[r2SCAN] Zn₃InGaN₄ in P4̄3m, No. 215: density = 6.24 g/cm³, energy above competing phases = 290 meV/atom, cohesive energy = 3.09 eV/atom, states at Fermi level = 0.00 per eV per atom
[r²SCAN+rVV10] La₂GeS in R3̄m, No. 166: bulk modulus = 66 GPa
[r2SCAN] AuIrO2 in R-3m: shear modulus = 48 GPa, Young's modulus = 132 GPa
[r²SCAN+U] Li₂MgFeO₄ in P2/c, No. 13: largest atomic moment = 3.31 μB, magnetisation = 0.00 T, lead of parallel spins over the best other order = -39 meV per magnetic atom